First-principles data

Hf8Rh2AgAu (I4/mmm, #139) (biaxial ε_∥ = -1%, (110) plane) was studied in r2SCAN meta-GGA, where its lattice strain perpendicular to the (110) planes equals 0.956 %. Sn2GePb5 (R3m, #160) was studied in TM, where its average DOS within approximately ±0.2 eV of the Fermi level equals 0.251 states/eV per atom.